First-principles data

NaCu5S3 (P6_322) was studied in r2SCAN+rVV10, where its volume equals 15.7 Å³ per atom. Th2FeP2 (P63/mmc) was studied in r2SCAN+rVV10, where its density equals 9.20 g/cm³, its cohesive energy equals 6.16 eV/atom and its states at Fermi level equals 0.52 per eV per atom. LuAP (LuAlO3) (R-3c) was studied in GGA-PBE, where its volume equals 10.2 Å³ per atom. Within r2SCAN+rVV10, Ag3LuTe3 (R-3c) is found to have a volume of 26.6 Å³ per atom.